First-principles data

the (101̄) ScMgCo₄B₄ surface (P2₁/m) (NM calculation) was studied in r²SCAN, where its work function equals 4.23 eV.